Calculated properties

monoclinic In2Ga2Te3S3 (space group Cm, no. 8) by evGW@r2SCAN => calculated band-gap energy 1.32 eV
monoclinic Sb (space group C2/m, no. 12) by BEEF-vdW => calculated band-gap energy 0.00 eV [experiment: Sb (amorphous): band gap 0.1 eV]